DFT (PBE) run on HfWVC3 (space group P3m1), (11-20) surface, 6.3 Å film finished: ⟨d_NN⟩ = 2.031 Å, slab thickness between the outermost nuclei = 4.785 Å, shortest interatomic distance = 1.932 Å
DFT (PBEsol) run on WSiC2 (space group Pmn21), (010) surface, 6.6 Å film finished: ⟨d_NN⟩ = 1.900 Å, slab thickness between the outermost nuclei = 4.980 Å, shortest interatomic distance = 1.879 Å
PBE+D3(BJ) run on ordered Hf0.75Zr0.25Se2 (space group P2/m, No. 10), two-dimensional structure, 2-layer-thick film finished: ⟨d_NN⟩ = 2.672 Å, vertical height h between the lowest and highest atoms = 9.270 Å, mean interlayer d-spacing = 6.090 Å
DFT (PBE) run on MoP2 (space group Cmc21), (010) surface, 11.2 Å film finished: ⟨d_NN⟩ = 2.280 Å, slab thickness between the outermost nuclei = 10.12 Å, shortest interatomic distance = 2.160 Å
r2SCAN meta-GGA run on BeCdHgSe3 (space group P3m1, No. 156), (11-20) surface plane, slab thickness = 4.1 Å finished: ⟨d_NN⟩ = 2.372 Å, slab thickness between the outermost nuclei = 2.817 Å, shortest interatomic distance = 2.147 Å
DFT (PBEsol) run on InGaAlP3 (space group P3m1), (11-20) surface, 5.9 Å film finished: ⟨d_NN⟩ = 2.370 Å, slab thickness between the outermost nuclei = 4.658 Å, shortest interatomic distance = 2.319 Å
rev-vdW-DF2 run on ordered W0.25Mo0.75O3 (space group Amm2, No. 38), two-dimensional structure, 2-layer-thick film finished: ⟨d_NN⟩ = 1.805 Å, vertical height h between the lowest and highest atoms = 13.63 Å, mean interlayer d-spacing = 7.253 Å
r2SCAN meta-GGA run on Al2GaP2As (space group P3m1, No. 156), (11-20) surface plane, slab thickness = 3.9 Å finished: ⟨d_NN⟩ = 2.303 Å, slab thickness between the outermost nuclei = 2.550 Å, shortest interatomic distance = 2.276 Å